{"formula": "gallium antimonide (100) on InGaSb2(001) [zincblende (100)], fit 4", "xc": "r2SCAN+rVV10 with dielectric-dependent hybrid r2SCAN band edges", "remark": "not checked against measurements", "VBO (GaSb relative to InGaSb2) [eV]": -0.11, "CBO (GaSb relative to InGaSb2) [eV]": 0.41}
{"formula": "interface between Si0.9Ta0.1O1.49N0.37 and gallium nitride", "xc": "dielectric-dependent PBE0", "remark": "a learned potential made the glass", "calculated gate dielectric bandgap [eV]": 7.043}